Pt3Sn(111) deposited on Si3N4(10−10) (β-silicon nitride structure); r2SCAN+rVV10 with HSE06 band edges; electron barrier 3.71 eV
Ia-3 Sc2O3(110) on Pn-3m Ag2O(110); r2SCAN+rVV10; work of separation 1.43 J/m²; shortest distance across 2.05 Å; interface dipole -0.58 eV
CdSe(100) [F-43m] on top of InAs(100) [F-43m], coincidence cell 3; HSE06 hybrid DFT; valence offset (film less substrate) -0.58 eV
GaAs0.125Sb0.875/ZnTe on GaSb(110); HSE06+SOC; hole barrier from the first layer into the second 0.758 eV; calculated first layer's gap 0.390 eV; calculated second layer's gap 1.953 eV
Sb2Te3(0001) [R-3m] covered by Cd2GeAs4(100) [Pnma]; r2SCAN+rVV10; work of separation 0.35 J/m²; shortest distance across 2.70 Å; interface dipole 0.50 eV
Fddd Sc2S3(001) on F-43m ZnTe(110); r2SCAN+rVV10 with HSE06 band edges; valence offset (film less substrate) -0.60 eV; conduction offset (film less substrate) -0.70 eV
Ni(001) deposited on TiO2(001) (anatase structure); r2SCAN+rVV10; spacing 1.59 Å
1L-h-BN/W(100); r2SCAN+rVV10; unrelaxed work of separation 1.667 J/m²; spacing 2.343 Å; work function of the contact 4.212 eV; change of vacuum level on adding the sheet -0.825 eV
RbH(100) [Fm-3m] on top of CuScO2(10-10) [P6_3/mmc]; r2SCAN+rVV10 with HSE06 band edges; valence offset (film less substrate) 0.01 eV; conduction offset (film less substrate) 0.26 eV
junction between Al0.125Ga0.875As0.1875Sb0.8125 and In0.3125Al0.4375Ga0.25Sb, coherently strained to (001)-oriented GaSb; HSE06+SOC; electron barrier from the first layer into the second 0.466 eV; hole barrier from the first layer into the second -0.011 eV; calculated first layer's gap 0.548 eV; calculated second layer's gap 1.003 eV
Im-3m Ra(100) on Pca21 ZrO2(100); r2SCAN+rVV10 with HSE06 band edges (remark: this method failed a lab check: a barrier's change between two metals on one substrate); electron barrier 0.64 eV; hole barrier 4.86 eV
GeTe(11-20) [R3m] covered by Tm2O3(110) [Ia-3]; r2SCAN+rVV10; work of separation 0.81 J/m²; shortest distance across 1.86 Å; interface dipole -1.77 eV